Calculated properties

compound  symmetry  case  observed  functional  remark  result
Ca₂ScTaO₆  #123  -  -  DFT-PBEsol  -  volume 12.8 Å³/atom
Sc₂VAsO₈  #38  +0.75% biaxial strain in the (001) plane  -  DFT-PBEsol  -  calculated smallest direct gap 3.141 eV
Ru2Mo2Si3Ge  P4mm  on the lattice of Co2Mo2Si3Ge  -  DFT-PBEsol  doubtful  density of states within about 0.2 eV of the Fermi level 0.583 states/eV per atom
CaZn₂Ga  #166  -  -  DFT-PBEsol  without LO-TO splitting  top optical phonon 211 cm-1
Sn₄SSe₆Te  #156  -  -  r2SCAN+D3(BJ)  -  elastic constant C33 28.34 GPa; elastic constant C44 8.57 GPa; Poisson's ratio (Hill average) 0.265
Sc₂Ti₆N  #225  +3% uniaxial strain along [001]  -  DFT-r2SCAN  -  volume 17.0 Å³/atom
MnGa₂S₂Se₂  #1  -  -  LC-ωPBE  without LO-TO splitting  top optical phonon 380 cm-1
SnO2  Fd-3m  +1.5% shear strain between [110] and [001]  -  PET-OMat-S (machine-learned potential)  -  energy relative to the unstrained cell 0.741 meV/atom; shear stress 1.013 GPa
GeC₂As₄  #224  -  -  PET-OMat-S (machine-learned potential)  without LO-TO splitting  top optical phonon 1014 cm-1
TaNbMn₂Ni₄  #123  +1% uniaxial strain along [001]  -  optB86b-vdW  -  net moment 0.59 μB/atom
ScWN3  C2/m  -  -  MACE-MPA-0 (machine-learned potential)  doubtful: it relaxed to a cell whose proportions differ from the given one's by over 8%; without LO-TO splitting  top optical phonon 864 cm-1
SrMoFeP₂  #119  -  -  DFT-PBEsol  -  density of states within about 0.2 eV of the Fermi level 0.689 states/eV per atom; spin polarisation near the Fermi level -33.65 %; shear modulus (Hill average) 35.94 GPa; Young's modulus (Hill average) 94.91 GPa; elastic constant C11 149.2 GPa; elastic constant C12 93.15 GPa
InGaAlSb₃  #8  -  -  DFT-r2SCAN  -  calculated smallest direct gap 0.688 eV
WCoCu₄  #216  -  -  MACE-MPA-0 (machine-learned potential)  -  shear modulus (Hill average) 73.77 GPa; Young's modulus (Hill average) 197.5 GPa; elastic constant C11 330.8 GPa; elastic constant C12 140.2 GPa; elastic constant C44 62.10 GPa; Poisson's ratio (Hill average) 0.338
MgVRh2  Fm-3m  -  -  LAK  -  net moment 0.25 μB/atom
wurtzite gallium(III) phosphide  #186  +1.5% shear strain between [1-100] and [0001]  GaP (F-43m): electron mass = 0.25 m_e (n-type, cyclotron mass, B along [100], pulsed-field cyclotron resonance)  DFT-HSE06  doubtful  mean electron mass 0.19 m_e